Computed values

a-SiO2 (4.1 OH/nm²), bis(hexafluoroacetylacetonato)copper adsorbed on a full inhibitor layer of (dimethylamino)trimethylsilane (bound by SiMe3(NMe2) + H* → SiC3H9* + C2H7N; 2.8 per nm²), less one molecule per cell,, 1.45 nm² cell by transition-state theory on rev-vdW-DF2//r2SCAN+rVV10 (remark: not checked against measurements; one patch of a glass that a learned potential made; the slab has a lower form; with estimated vibrations) -> Arrhenius activation energy of molecular desorption (250 °C) 0.72 eV, log10 of the rate constant of molecular desorption in s⁻¹ (150 °C) 9.9, log10 of the rate constant of molecular desorption in s⁻¹ (250 °C) 11.5, log10 of the rate constant of molecular desorption in s⁻¹ (350 °C) 12.6
bare (0001) face of ruthenium, RuO4 adsorbed on a full inhibitor layer of benzenethiol (bound by PhSH → C6H5S* + ½ H2; 1.9 per nm²), less one molecule per cell,, 1.57 nm² cell by transition-state theory on rev-vdW-DF2//r2SCAN+rVV10 (remark: not checked against measurements; with estimated vibrations) -> Arrhenius activation energy of molecular desorption (250 °C) 4.03 eV, log10 of the rate constant of molecular desorption in s⁻¹ (150 °C) -30.2, log10 of the rate constant of molecular desorption in s⁻¹ (250 °C) -21.1, log10 of the rate constant of molecular desorption in s⁻¹ (350 °C) -14.8
NH/TiN(111) (1 ML, adsorbed at the next-layer N sites), MoF6 adsorbed, 0.93 nm² cell by transition-state theory on rev-vdW-DF2//r2SCAN+rVV10 (remark: not checked against measurements; crowded by its periodic images; the adsorbed molecule is an ion) -> Arrhenius activation energy of molecular desorption (250 °C) 1.53 eV, log10 of the rate constant of molecular desorption in s⁻¹ (150 °C) -3.2, log10 of the rate constant of molecular desorption in s⁻¹ (250 °C) 0.3, log10 of the rate constant of molecular desorption in s⁻¹ (350 °C) 2.6, log10 of the rate constant of molecular desorption in s⁻¹ (450 °C) 4.3
bare (111) face of rhodium, MoO2Cl2 adsorbed on a full inhibitor layer of aniline (bound by aniline → C6H6N* + ½ H2; 3.0 per nm²), less one molecule per cell,, 0.99 nm² cell by transition-state theory on optB88-vdW//r2SCAN+rVV10 (remark: not checked against measurements; its electronic state is in doubt; r2SCAN+rVV10's magnetism here may be an artefact; with estimated vibrations) -> Arrhenius activation energy of molecular desorption (400 °C) 2.21 eV, log10 of the rate constant of molecular desorption in s⁻¹ (250 °C) -4.2, log10 of the rate constant of molecular desorption in s⁻¹ (400 °C) 0.5, log10 of the rate constant of molecular desorption in s⁻¹ (550 °C) 3.5
a-HfO2 (6.7 OH/nm²), (cyclopentadienyl)trimethoxohafnium adsorbed on a full inhibitor layer of (dimethylamino)trimethylsilane (bound by SiMe3(NMe2) + H* → SiC3H9* + C2H7N; 2.5 per nm²), less one molecule per cell,, 1.19 nm² cell by transition-state theory on optB88-vdW//r2SCAN+rVV10 (remark: not checked against measurements; one patch of a glass that a learned potential made; with estimated vibrations) -> Arrhenius activation energy of molecular desorption (250 °C) 1.60 eV, log10 of the rate constant of molecular desorption in s⁻¹ (150 °C) 4.1, log10 of the rate constant of molecular desorption in s⁻¹ (250 °C) 7.8, log10 of the rate constant of molecular desorption in s⁻¹ (350 °C) 10.2
silicon (100)-(2×1) surface in which every dimer carries one NH2 group and one hydrogen atom (NH2 always on the same side of the row), MoOCl4 adsorbed, 1.18 nm² cell by transition-state theory on HSE06-D3(BJ)//r2SCAN+rVV10 (remark: not checked against measurements; an electron probably moves on adsorption) -> Arrhenius activation energy of molecular desorption (250 °C) 1.60 eV, log10 of the rate constant of molecular desorption in s⁻¹ (150 °C) -1.9, log10 of the rate constant of molecular desorption in s⁻¹ (250 °C) 1.7, log10 of the rate constant of molecular desorption in s⁻¹ (350 °C) 4.2, log10 of the rate constant of molecular desorption in s⁻¹ (450 °C) 6.0
bare (110) face of tungsten, MoCl5 adsorbed on a full inhibitor layer of butanal (bound by butanal → C4H7O* + ½ H2; 4.0 per nm²), less one molecule per cell,, 1.48 nm² cell by transition-state theory on rev-vdW-DF2//r2SCAN+rVV10 (remark: not checked against measurements; the inhibitors move aside, over an unknown barrier; with estimated vibrations) -> Arrhenius activation energy of molecular desorption (400 °C) 3.97 eV, log10 of the rate constant of molecular desorption in s⁻¹ (250 °C) -19.6, log10 of the rate constant of molecular desorption in s⁻¹ (400 °C) -11.1, log10 of the rate constant of molecular desorption in s⁻¹ (550 °C) -5.7
native cobalt oxide, modelled as wurtzite CoO(0001) with 5.7 bridging OH/nm², MoCl5 adsorbed on a full inhibitor layer of butylphosphonic acid (bound by BuPO3H2 → PC4H10O3* + H*; 2.8 per nm²), less one molecule per cell,, 1.40 nm² cell by transition-state theory on rev-vdW-DF2//r2SCAN+rVV10 (remark: not checked against measurements; its electronic state is in doubt; this method nearly closes the oxide's gap; with estimated vibrations) -> Arrhenius activation energy of molecular desorption (400 °C) 1.57 eV, log10 of the rate constant of molecular desorption in s⁻¹ (250 °C) 2.6, log10 of the rate constant of molecular desorption in s⁻¹ (400 °C) 5.9, log10 of the rate constant of molecular desorption in s⁻¹ (550 °C) 8.1
bare (0001) face of cobalt, trimethoxy(propyl)silane adsorbed, 1.47 nm² cell by transition-state theory on optB88-vdW//r2SCAN+rVV10 (remark: not checked against measurements) -> Arrhenius activation energy of molecular desorption (250 °C) 1.26 eV, log10 of the rate constant of molecular desorption in s⁻¹ (150 °C) 4.9, log10 of the rate constant of molecular desorption in s⁻¹ (250 °C) 7.8, log10 of the rate constant of molecular desorption in s⁻¹ (350 °C) 9.7, log10 of the rate constant of molecular desorption in s⁻¹ (450 °C) 11.1
bare amorphous Al2O3, tricarbonyl(trimethylenemethane)ruthenium adsorbed on a full inhibitor layer of (dimethylamino)trimethylsilane (bound by SiMe3(NMe2) → SiC4H12N* + CH3*; 0.9 per nm²), 1.11 nm² cell by transition-state theory on rev-vdW-DF2//r2SCAN+rVV10 (remark: not checked against measurements; one patch of a glass that a learned potential made; with estimated vibrations) -> Arrhenius activation energy of molecular desorption (250 °C) 0.68 eV, log10 of the rate constant of molecular desorption in s⁻¹ (150 °C) 9.4, log10 of the rate constant of molecular desorption in s⁻¹ (250 °C) 11.0, log10 of the rate constant of molecular desorption in s⁻¹ (350 °C) 12.0
bare (111) face of platinum, H2O adsorbed on a full inhibitor layer of trimethoxy(propyl)silane (bound by Si(nPr)(OMe)3 → SiC6H15O3* + ½ H2; 1.8 per nm²), 1.67 nm² cell by transition-state theory on optB88-vdW//r2SCAN+rVV10 (remark: r2SCAN+rVV10 missed its lab check on layers' densities and losses) -> Arrhenius activation energy of molecular desorption (250 °C) 0.42 eV, log10 of the rate constant of molecular desorption in s⁻¹ (150 °C) 10.7, log10 of the rate constant of molecular desorption in s⁻¹ (250 °C) 11.6, log10 of the rate constant of molecular desorption in s⁻¹ (350 °C) 12.3, log10 of the rate constant of molecular desorption in s⁻¹ (450 °C) 12.7
bare (110) face of copper, MoCl5 adsorbed, 1.08 nm² cell by transition-state theory on r2SCAN+rVV10 -> Arrhenius activation energy of molecular desorption (250 °C) 5.11 eV, log10 of the prefactor of molecular desorption in s⁻¹ (250 °C) 18.1, log10 of the rate constant of molecular desorption in s⁻¹ (150 °C) -42.8, log10 of the rate constant of molecular desorption in s⁻¹ (250 °C) -31.2, log10 of the rate constant of molecular desorption in s⁻¹ (350 °C) -23.3, log10 of the rate constant of molecular desorption in s⁻¹ (450 °C) -17.6
(0001) facet of wurtzite-type ZnO bearing 5.6 bridging hydroxyl (OH) groups per square nanometer, tetrakis(ethylmethylamido)hafnium adsorbed, 1.08 nm² cell by transition-state theory on HSE06-D3(BJ)//r2SCAN+rVV10 (remark: not checked against measurements; includes a rearrangement of the surface; the polar slab has an unscreened field) -> Arrhenius activation energy of molecular desorption (250 °C) 3.23 eV, log10 of the rate constant of molecular desorption in s⁻¹ (150 °C) -13.5, log10 of the rate constant of molecular desorption in s⁻¹ (250 °C) -6.2, log10 of the rate constant of molecular desorption in s⁻¹ (350 °C) -1.2, log10 of the rate constant of molecular desorption in s⁻¹ (450 °C) 2.4
hydrogen-passivated Si0.5Ge0.5(100)-(2×1) surface with a single H on every dimer atom, MoOCl4 adsorbed, 1.22 nm² cell by transition-state theory on rev-vdW-DF2//r2SCAN+rVV10 (remark: not checked against measurements; an electron probably moves on adsorption; one random arrangement of the alloy) -> Arrhenius activation energy of molecular desorption (250 °C) 0.74 eV, log10 of the rate constant of molecular desorption in s⁻¹ (150 °C) 7.8, log10 of the rate constant of molecular desorption in s⁻¹ (250 °C) 9.5, log10 of the rate constant of molecular desorption in s⁻¹ (350 °C) 10.6, log10 of the rate constant of molecular desorption in s⁻¹ (450 °C) 11.4
OH-terminated a-MoO3 (4.1 OH/nm²) as a model for molybdenum native oxide, (1,3-cyclohexadiene)(p-cymene)ruthenium adsorbed, 1.46 nm² cell by transition-state theory on r2SCAN+rVV10 (remark: not checked against measurements; one patch of a glass that a learned potential made) -> Arrhenius activation energy of molecular desorption (250 °C) 1.78 eV, log10 of the prefactor of molecular desorption in s⁻¹ (250 °C) 18.7, log10 of the rate constant of molecular desorption in s⁻¹ (150 °C) -2.5, log10 of the rate constant of molecular desorption in s⁻¹ (250 °C) 1.6, log10 of the rate constant of molecular desorption in s⁻¹ (350 °C) 4.3, log10 of the rate constant of molecular desorption in s⁻¹ (450 °C) 6.3
distorted cubic TaN(100), bare, MoCl5 adsorbed on a full inhibitor layer of (dimethylamino)trimethylsilane (bound by SiMe3(NMe2) → SiC5H14N* + ½ H2; 1.9 per nm²), less one molecule per cell,, 1.54 nm² cell by transition-state theory on r2SCAN+rVV10 (remark: not checked against measurements; its electronic state is in doubt; the ideal slab's distortion is peculiar to this cell; with estimated vibrations) -> Arrhenius activation energy of molecular desorption (400 °C) 7.64 eV, log10 of the prefactor of molecular desorption in s⁻¹ (400 °C) 19.6, log10 of the rate constant of molecular desorption in s⁻¹ (250 °C) -54.1, log10 of the rate constant of molecular desorption in s⁻¹ (400 °C) -37.6, log10 of the rate constant of molecular desorption in s⁻¹ (550 °C) -27.2
amorphous Si3N4 with 4.3×10¹⁴ cm⁻² NH2 and 4.3×10¹⁴ cm⁻² NH, bis(cyclopentadienyl)nickel adsorbed, 1.16 nm² cell by transition-state theory on HSE06-D3(BJ)//r2SCAN+rVV10 (remark: not checked against measurements; one patch of a glass that a learned potential made; the slab has a lower form) -> Arrhenius activation energy of molecular desorption (250 °C) 0.66 eV, log10 of the rate constant of molecular desorption in s⁻¹ (150 °C) 8.4, log10 of the rate constant of molecular desorption in s⁻¹ (250 °C) 10.0, log10 of the rate constant of molecular desorption in s⁻¹ (350 °C) 11.0, log10 of the rate constant of molecular desorption in s⁻¹ (450 °C) 11.7
amorphous WO3 surface bearing 4.1 OH groups per square nanometer, a model of the native oxide on W metal, HfCl4 adsorbed on a full inhibitor layer of trimethoxy(propyl)silane (bound by Si(nPr)(OMe)3 + H* → SiC5H13O2* + CH4O; 2.0 per nm²), less one molecule per cell,, 1.46 nm² cell by transition-state theory on ωB97M-V//r2SCAN+rVV10 (remark: not checked against measurements; one patch of a glass that a learned potential made; with estimated vibrations) -> Arrhenius activation energy of molecular desorption (250 °C) 1.74 eV, log10 of the rate constant of molecular desorption in s⁻¹ (150 °C) -3.0, log10 of the rate constant of molecular desorption in s⁻¹ (250 °C) 1.0, log10 of the rate constant of molecular desorption in s⁻¹ (350 °C) 3.7